crystal; system; method; remark; infrared intensity lost (per cell, as that of one line of the same height) [km/mol]
otherwise clean Si(001)-(2×1) surface; loss peak (mostly the Ge-H stretch of GeH bonded to three Si) in the infrared difference spectrum (after less before, reacting groups only, field normal to the surface, 20 cm-1 line width) of the step Cl* + H* → HCl(g) (at neighbouring atoms of two dimers in one row (Si-Cl and Ge-H)), in-plane cell area of 2.4 nm²; r²SCAN+rVV10; "not checked against measurements; this method's intensities are noisy on Si and Ge, and weak ones by twofold or more; the product may have lower forms"; 17
dried a-SiO2 surface (strained, exposed Si, 1.4 free OH nm⁻²); loss peak (mostly the O-H stretch of OH bonded to Si) in the infrared difference spectrum (after less before, reacting groups only, field normal to the surface, 20 cm-1 line width) of the step O-H* + SiMe3(NMe2) → O-SiMe3* + HNMe2, in-plane cell area of 1.5 nm²; r²SCAN+rVV10; "not checked against measurements; one small patch, and a learned potential made the glass; the product may have lower forms"; 5.3